Relaxed structures from a DFT study of a free-standing (0001) film of 6 cation layers cut from wurtzite (P63mc) ZnO; 2×2 cell, with 1 × (F⁻ added on the positive face and H⁺ added on the negative face) per 36 Å² cell

They can include metastable forms, forms that only their symmetry keeps from distorting, and reference structures, such as a clean host or a free molecule. Many lattices were held, and may come from another functional. Learned potentials proposed many of the starting structures, and made any amorphous part.

A film (1 F, 1 H, 24 O and 24 Zn atoms), relaxed in r2SCAN+rVV10:
50
Lattice="6.4613 0 0 3.2307 5.5957 0 0 0 29.6" pbc="T T F"
H 3.232 1.867 6.979
O 3.232 1.867 7.944
O 6.463 1.884 8.135
O 4.862 4.657 8.133
O 8.064 4.657 8.134
Zn 1.543 0.892 8.516
Zn 4.921 0.892 8.516
Zn 6.463 3.733 8.474
Zn 3.232 3.818 8.516
O 1.642 0.949 10.58
O 4.822 0.949 10.58
O 3.232 3.703 10.579
O 6.463 3.732 10.648
Zn 6.463 1.86 11.028
Zn 4.842 4.668 11.028
Zn 8.084 4.668 11.028
Zn 3.232 1.867 11.148
O 6.462 1.85 13.123
O 4.832 4.674 13.124
O 8.092 4.674 13.123
O 3.232 1.867 13.198
Zn 6.463 3.732 13.522
Zn 1.605 0.928 13.634
Zn 4.859 0.928 13.634
Zn 3.232 3.746 13.634
O 6.462 3.733 15.598
O 1.61 0.932 15.722
O 4.853 0.932 15.723
O 3.232 3.741 15.723
Zn 3.232 1.868 16.154
Zn 6.462 1.904 16.151
Zn 4.879 4.648 16.151
Zn 8.046 4.648 16.151
O 6.462 1.929 18.227
O 4.899 4.636 18.227
O 8.026 4.636 18.228
O 3.232 1.869 18.274
Zn 1.577 0.913 18.617
Zn 4.886 0.913 18.618
Zn 3.232 3.779 18.618
Zn 6.462 3.734 18.916
O 1.612 0.934 20.694
O 4.851 0.934 20.696
O 3.232 3.738 20.696
Zn 3.231 1.868 20.753
O 6.463 3.734 21.126
Zn 6.463 1.771 21.343
Zn 4.763 4.716 21.343
Zn 8.163 4.716 21.342
F 0.004 0.006 22.621

A film (1 F, 1 H, 24 O and 24 Zn atoms), relaxed in r2SCAN+rVV10:
50
Lattice="6.4613 0 0 3.2307 5.5957 0 0 0 29.7" pbc="T T F"
H 3.238 1.877 6.979
O 3.234 1.869 7.944
O 6.464 1.885 8.086
O 4.862 4.657 8.144
O 8.067 4.659 8.136
Zn 1.537 0.897 8.501
Zn 4.931 0.897 8.507
Zn 6.465 3.728 8.457
Zn 3.232 3.818 8.521
O 1.637 0.954 10.566
O 4.835 0.954 10.572
O 3.233 3.708 10.588
O 6.467 3.726 10.619
Zn 6.468 1.867 11.047
Zn 4.855 4.67 11.005
Zn 8.075 4.671 11.014
Zn 3.234 1.862 11.123
O 6.472 1.866 13.141
O 4.85 4.677 13.099
O 8.078 4.678 13.114
O 3.234 1.861 13.169
Zn 1.614 0.924 13.625
Zn 4.862 0.934 13.618
Zn 3.236 3.749 13.561
Zn 6.461 3.742 13.569
O 3.236 3.741 15.62
O 1.624 0.922 15.711
O 4.863 0.944 15.701
O 6.454 3.749 15.678
Zn 3.238 1.893 16.115
Zn 6.48 1.886 16.143
Zn 8.093 4.658 16.117
Zn 4.825 4.647 16.17
O 3.243 1.911 18.184
O 6.503 1.896 18.25
O 8.116 4.656 18.183
O 4.789 4.632 18.281
Zn 1.673 0.922 18.624
Zn 4.847 0.936 18.59
Zn 6.478 3.791 18.636
Zn 3.18 3.706 18.863
O 4.913 0.972 20.61
O 1.667 0.923 20.739
O 6.477 3.78 20.747
Zn 6.528 1.904 20.789
O 3.159 3.693 21.062
Zn 4.826 4.654 21.109
Zn 3.305 1.744 21.396
Zn 8.006 4.792 21.401
F 3.6 0.218 22.721
